Q: What does PBEsol+DMFT at 600 K with a fixed double counting give for V7Mn8Si (R-3m, No. 166)?
A: The magnetic ions' share of the states at the poorer edge of the gap by DMFT, taken as 0 if there is no gap or a wide band sets it is 0.00 % and the mean lasting moment of the Mn atoms by DMFT is 0.30 μB.

Q: What does r²SCAN give for HfCuAg2 (P4/nmm, No. 129)?
A: The formation energy is -0.06 eV per atom.

Task: estimate the derived from the RPA on formation and cohesion (on r²SCAN's orbitals) result for CuNiF7 (P-1).
Answer: formation energy per F atom by the RPA -1.63 eV

Q: What does r²SCAN+DMFT at 600 K with a fixed double counting give for SrMn2Co2Al2Ge2 (P4mm, No. 99) (double counting: fixed, kelvin: 600)?
A: The magnetic ions' share of the states at the poorer edge of the gap by DMFT, taken as 0 if there is no gap or a wide band sets it is 0.00 %.